Computed values

Within r²SCAN, RbZnScF6 (Imma) is found to have a hull distance of 31 meV atom⁻¹, a cohesive energy of the solid of 4.72 eV/atom and a density of 3.45 g/cm^3.
Within r²SCAN+rVV10, NiMnTe4 (P2/m) is found to have an enthalpy of formation of -0.29 eV/atom.